Formula & Space group & Case & Method & Remark & Result \\
\hline
TiRhPtAu & I-4m2, no. 119 & - & r²SCAN+SOC & - & electronic density of states near the Fermi level (within about 0.2 eV) 0.491 states/eV per atom; average Fermi velocity 4.277 10⁵ m/s \\
CaPbSn2Te3S & C2/m, no. 12 & - & DFT (PBEsol) & - & volume per atom 30 Å^3/atom \\
ε-Fe5Al8 & - & Ti atom occupying a Fe lattice site (Ti_{Fe}) (12-fold site), 1 in 10 & PBEsol+DMFT & - & largest local d moment surviving at long times in the paramagnet 1.466 μ_B; largest instantaneous d-electron local moment 2.164 μ_B \\
CuHfNS & R-3m & (11-20) surface, 7.2 Å film & DFT (r2SCAN) & - & valence band maximum below the vacuum level 5.3 eV \\
SrPb2Te2Se & C2, no. 5 & - & BLYP & doubtful: it includes the strain energy of another functional's geometry & formation energy from the elements -0.9 eV atom⁻¹ \\
Hf2CBi & P6_3/mmc, no. 194 & - & DFT (PBEsol) & without LO-TO splitting & highest-frequency Γ mode without LO–TO splitting 581 cm⁻¹ \\
Ga6P5As & P31m, no. 157 & (10-10) face, 5.8 Å film & HISS & - & conduction band minimum below the vacuum level 4.3 eV \\
Ba2AuP & Fm-3m, no. 225 & (110) face, 8.3 Å film & r²SCAN+D3(BJ)-ATM+SOC & - & conduction band minimum below the vacuum level 2.5 eV \\
SmZn2Al2 & I4/mmm, no. 139 & - & DFT (PBEsol) & not the ground state & electronic density of states near the Fermi level (within about 0.2 eV) 2.381 states/eV per atom; spin polarization near the Fermi level 85.20 %; maximum local spin moment 5.573 μ_B \\
Ru3RhAl8 & Immm, no. 71 & - & DFT (PBEsol) & doubtful: it relaxed to a cell whose proportions differ from the given one's by over 8% & electronic density of states near the Fermi level (within about 0.4 eV) 0.337 states/eV per atom; energy of mixing ΔE_mix (reference states: RuAl2 and RhAl2, both in space group I4/mmm) 14.96 meV/atom \\
CoAl6Si2 & P-62m & Ge substituting for Si, 25% Ge & TASK & - & electronic density of states near the Fermi level (within about 0.4 eV) 0.198 states/eV per atom \\
Hf2GeSiO8 & Cmm2, no. 35 & - & DD-r²SCANH & - & computed maximum gap around the Fermi energy 5.707 eV; computed E_LUMO − E_HOMO 5.707 eV \\